| Compound | Space group | Case | Theory | Result |
|---|---|---|---|---|
| monoclinic ZrO₂ | P2₁/c | La-for-Zr substitution neighboring a Nb-for-Zr substitution (LaZr–NbZr), charge state 0 | DFT-r2SCAN | partial charge q from Bader analysis of one O atom 2.9 Å away from the defect center, the higher in signed value of 2 types there -1.24 e; Bader charge on a single O atom at 3.0 Å from the defect centre -1.26 e; Bader charge on a single O atom at 3.1 Å from the defect centre -1.35 e; Bader charge on a single O atom at 3.4 Å from the defect centre -1.35 e; Bader charge on a single O atom at 3.8 Å from the defect centre -1.33 e; Bader charge on a single O atom at 3.9 Å from the defect centre -1.35 e |
| monoclinic HfO₂ | P2₁/c | Sn-for-Hf substitution neighboring a Ti-for-Hf substitution (SnHf–TiHf), charge 0, atom: O with 1 Sn at 2.02 Å, 1 Hf at 2.04 Å and 1 Ti at 2.05 Å, 2.0 Å from the defect | DFT-r2SCAN | ground-state partial charge on oxygen from Bader analysis -1.24 e; change in O Bader charge relative to the perfect crystal 0.05 e |